[EAM (force field)] Fe3Co5Pt (space group Imm2): bulk modulus = 168 GPa
[PET-MAD-S 1.6 (machine-learned potential)] Cd8S4SeTe3 (space group Cm): bulk modulus = 48 GPa